First-principles data

crystal  space group  case  theory  result
AlBaSi  P-6m2, No. 187  -  DFT (PBEsol)  C13 23.70 GPa; C33 74.96 GPa; C44 38.68 GPa; orientationally averaged unscreened plasma frequency 3.438 eV; unscreened plasma energy in the basal plane 3.868 eV; intraband plasma energy for polarisation parallel to the c axis 2.353 eV
9R Li  R-3m  +2.25% shear strain between [11-20] and [0001]  revPBE  density of electronic states g(E) within roughly 0.2 eV on either side of the Fermi level 0.498 states/eV per atom; ⟨vF⟩ 7.797 10⁵ m/s
NbTiC2  P4/nmm, No. 129  (2+2) SL  PET-OMat-S (machine-learned potential)  volume 10.9 Å^3/atom
MgPb3S4  Pm-3m  -  LAK  formation enthalpy -0.83 eV per atom